formula  case  theory  remark  result
pristine Ge(001)(2×1)  band of the Ge-P stretch of PH2 bonded to Ge (one mode per cell) at the reacting site after the step PH3(g) → PH2* + H* (at the two atoms of one dimer (bare Ge and bare Ge)), 2.6 nm² cell  r²SCAN+rVV10  the product may have lower forms  mean length of the stretching bonds 2.341 Å; Cartesian force constant between the bond's two atoms (along the bond) 8.3 eV/Å²
bare NiSi (010) substrate (Pnma axes, b < a, c)  C atom (bonded to 3 H and Si; one of 3 alike) of intact adsorbed SiMe3(OH), coverage 0.89 per nm²  r²SCAN ΔSCF on r²SCAN+rVV10 geometries  not checked against measurements; the thin slab distorts; the surface is metastable, as it has a lower form; the hole is probably overscreened in this small cell  core-level C 1s binding-energy shift (relative to C bonded to 3 H and Si in gaseous SiMe3(OH), after adding the adsorbate-free surface's work function) -0.42 eV; final-state (screening) part of the C 1s shift (relative to C bonded to 3 H and Si in gaseous SiMe3(OH), after adding the adsorbate-free surface's work function) -1.86 eV